Calculated properties

We ran DFT-PBEsol on Cd2Al2O5 (space group Ima2) and found that its electron effective mass is 0.26 m0.
When HgAlSI (space group P3m1) is calculated with DFT-r2SCAN, the electron effective mass is 0.27 m0.
When NaLi2P (space group R3m) is calculated with TASK, the electron effective mass is 0.31 m0.
We ran DFT-HSE06 on Cu2CdSnSeS3 (space group Cm) and found that its electron effective mass is 0.14 m0.
We ran DFT-r2SCAN on CaCu2SiTe4 (space group I-42m) (remark: doubtful) and found that its electron effective mass is 0.58 m0.
When NaCd2InS4 (space group I-42m) is calculated with DFT-r2SCAN, the electron effective mass is 0.21 m0.
When ordered LaGaTe0.5Se1.5 (space group Pm) is calculated with DFT-PBEsol (remark: doubtful: the gap is so narrow that the bands may be inverted), the electron effective mass is 0.44 m0.
When RbSr2TaO5 (space group Immm) is calculated with mBEEF, the electron effective mass is 1.48 m0.
We ran DFT (LDA) on Ba2Sb2O2Te3 (space group C2/m) and found that its electron effective mass is 0.23 m0.
When MgB2SiN4 (space group I-42m) is calculated with DFT-r2SCAN, the electron effective mass is 0.43 m0.
We ran DFT-HSE06 on ordered Cd0.75Hg0.25S0.25Se0.5Te0.25 (space group Cm) and found that its electron effective mass is 0.09 m0.
We ran TASK on RbTlPb2Cl6 (space group R3) and found that its electron effective mass is 0.89 m0.